Simulation summary

When a C atom (bonded to 1 H at 1.10 Å and 3 Si at 1.89 Å; bonded to the added H; 3.0 Å into the 4H-SiC from the interface) at interstitial H (charge +1; 2.1 Å into the 4H-SiC from the interface) in a stack of SiO2 on 4H-SiC(1-100) is calculated with PBEsol ΔSCF on HSE06 geometries (remark: atoms' shifts narrowly missed their lab check; one small model of the interface), the C 1s binding energy shift with respect to the average in the interior of defect-free 4H-SiC is 1.12 eV, the initial-state contribution to the C 1s core-level shift relative to the mean line position inside defect-free 4H-SiC is 1.10 eV and the final-state contribution to the C 1s core-level shift relative to the mean line inside defect-free 4H-SiC is 0.02 eV.